{"compound": "zinc monoxide", "system": "As_Zn, q = +1", "method": "PBEsol", "remark": "rough, as an atom is too loosely held to be harmonic; rough, as it relaxed to another structure than r2SCAN's; that move may be an artifact of one k-point", "stretching force constant between As and O (the 2 nearest O) [eV/Å²]": 9.2, "stretching force constant between As and O (the 3rd nearest O) [eV/Å²]": 7.5, "stretching force constant between As and O (the 4th nearest O) [eV/Å²]": 0.5}
{"compound": "bixbyite diindium trioxide", "space_group": "Ia-3", "system": "As_i, q = +3", "method": "HSE06", "remark": "rough, as an atom is too loosely held to be harmonic", "stretching force constant between As and O (the 3 nearest O) [eV/Å²]": 15.6, "stretching force constant between As and O (the 4th to 6th nearest O) [eV/Å²]": -0.3}